Calculated properties

## GaN(0001), with OH on three in four of the top Ga atoms and H2O on the rest, reaction O-H* + MoO2Cl2 → O-MoOCl2(OH)*, 1.05 nm² cell, gas at 10 Pa
transition-state theory on optB88-vdW//r2SCAN+rVV10 results
remark: r2SCAN+rVV10 missed its lab check on sticking probabilities; includes a rearrangement of the surface; other bonds change too; the polar slab has an unscreened field; the slab has a lower form; with estimated vibrations
log10[k(250 °C)/s⁻¹] for the adsorbed precursor state reacting: 6.8

## a-HfO₂ with 6.7 F/nm², tricarbonyl(trimethylenemethane)ruthenium adsorbed on a full inhibitor layer of aniline (bound by aniline → aniline*; 3.3 per nm²), 1.19 nm² cell, gas at 10 Pa
transition-state theory on rev-vdW-DF2//r2SCAN+rVV10 results
remark: not checked against measurements; one patch of a glass that a learned potential made; the slab has a lower form; with estimated vibrations
log10(θ) at adsorption-desorption equilibrium for the intact molecule, 250 °C, reactions ignored: -9.5